Simulation summary

Crystal & Symmetry & Functional & Elastic tensor component C$_{11}$ [GPa] & Elastic tensor component C$_{12}$ [GPa] & Elastic tensor component C$_{13}$ [GPa] & Elastic tensor component C$_{33}$ [GPa] & Elastic tensor component C$_{44}$ [GPa] \\
\hline
Li$_2$TaNbS$_6$ & R3, #146 & MACE-MPA-0 (machine-learned potential) & 53.93 & 39.01 & 25.06 & 86.19 & -23.49 \\